Computed values

1. Y11Pd4Al9 (Cmmm): r²SCAN field gradient Vzz (Pd) 15.3 ×10²¹ V/m², field gradient's asymmetry (Pd) 0.56, quadrupole coupling size (Pd) 244 MHz, highest NQR line (Pd) 69.5 MHz
2. La2NiIr (Amm2): r²SCAN resistivity times mean free path along worst axis 19.8 ×10⁻¹⁶ Ω m²
3. MgRuIn (Cmcm): r²SCAN electrons per atom (filled shells, Ru 4d) 7.8, band centre from the Fermi level (filled shells, Ru 4d) -1.45 eV, electrons per atom (filled shells, In 5s) 1.2, band centre from the Fermi level (filled shells, In 5s) -6.04 eV, electrons per atom (filled shells, In 5p) 2.5, band centre from the Fermi level (filled shells, In 5p) -3.03 eV
4. Mg3AgZn2 (Cmmm): r²SCAN reflectance (450 nm) 83 %, reflectance (550 nm) 84 %, reflectance (633 nm) 87 %, reflectance (650 nm) 87 %
5. Na2CeVF8 (P2/m): r2SCAN+U energy above hull 81 meV/atom, density 4.00 g/cm³
6. Ag5Ga4 (Immm): r²SCAN reflectance (450 nm) 77 %, reflectance (550 nm) 80 %, reflectance (633 nm) 82 %, reflectance (650 nm) 82 %
7. Ba2Au6SnSb (C2/m): r²SCAN states at the Fermi level 0.36 per eV per atom
8. TiIrCu (Cmcm): r²SCAN resistivity times mean free path along worst axis 17.3 ×10⁻¹⁶ Ω m²
9. LuCuSn (P63mc): r²SCAN electrons per atom (filled shells, Lu 5d) 2.3, band centre from the Fermi level (filled shells, Lu 5d) -2.93 eV, electrons per atom (filled shells, Lu 4f) 14, band centre from the Fermi level (filled shells, Lu 4f) -5.42 eV, electrons per atom (filled shells, Cu 3d) 9.7, band centre from the Fermi level (filled shells, Cu 3d) -3.59 eV
10. Y2RhIrGe2 (Pmc21): r²SCAN wavelength (dip in reflectance) 630 nm, reflectance (dip in reflectance) 40 %
11. La2OSeF2 (P63/m): r²SCAN volume 19 Å³/atom
12. V4OF11 (P1): r2SCAN+U shifted to the HSE06 gap refractive index at 589 nm (at 42° from c) 1.69, refractive index at 589 nm (at 57° from a) 1.70, refractive index at 589 nm (at 43° from b) 2.04
13. NiPd6Ga2 (Fmmm): r²SCAN field gradient Vzz (Ni) -6.42 ×10²¹ V/m², field gradient's asymmetry (Ni) 0.74, quadrupole coupling size (Ni) 25.1 MHz, highest NQR line (Ni) 13.7 MHz, field gradient Vzz (Ga) -1.96 ×10²¹ V/m², field gradient's asymmetry (Ga) 0.86
14. La2AsBr2 (P-3m1): r2SCAN+rVV10 permittivity at 633 nm (ε1) 3.3, permittivity at 633 nm (ε2) 1.8
15. SrCo3Si7 (R-3c): r²SCAN volume 14 Å³/atom
16. AgZnInF6 (P-31c): r²SCAN bulk modulus 51 GPa
17. La2CuSn4 (Amm2): r²SCAN bulk modulus 63 GPa
18. Cr4Fe5 (I4/mmm): r²SCAN volume 11 Å³/atom
19. Zr3InCN (P-3m1): r²SCAN electrons per atom (filled shells, Zr 4d) 2.7, band centre from the Fermi level (filled shells, Zr 4d) -2.92 eV, electrons per atom (filled shells, In 5s) 1.2, band centre from the Fermi level (filled shells, In 5s) -5.40 eV, electrons per atom (filled shells, In 5p) 2.2, band centre from the Fermi level (filled shells, In 5p) -2.42 eV
20. Sr2NiSn6 (P-3m1): r²SCAN states at the Fermi level 0.42 per eV per atom
21. Cs3Mo2Cl9 (P63/mmc): HSE calculated least direct gap 3.67 eV
22. Mn5Fe4O12 (P-1): r2SCAN+U other spins edge below the valence band top 0.85 eV, other spins edge above the conduction band bottom 1.91 eV
23. Sr4RhBi (C2/c): r²SCAN resistivity times mean free path along worst axis 96.1 ×10⁻¹⁶ Ω m², spin polarisation of current 21 %
24. Ag3Zn2F7 (I4/mmm): r2SCAN + spin-orbit coupling valence spin splitting 0.00 meV, valence spin splitting coefficient α 0.00 eV Å, conduction spin splitting 0.00 meV, conduction spin splitting coefficient α 0.00 eV Å